First-principles data

[DFT-PBEsol] SrGd2O4 (Fd-3m), Y dopant on a Sr site, 1-in-4 replacement: calculated widest DOS gap near the Fermi level EF = 2.835 eV, calculated energy gap between occupied and unoccupied states = 0.000 eV